Calculated properties

formula, case, theory, remark, "relaxation energy (charge 0, from the geometry of charge +1) [eV]", "Huang Rhys factor (charge 0, from the geometry of charge +1)"
2H-aluminum nitride, "S dopant on a N site (SN), net spin 0 μB at charge +1 and 1 μB at charge 0", DFT (r2SCAN), from an extrapolated curve; such values missed their lab check, 1.21, 21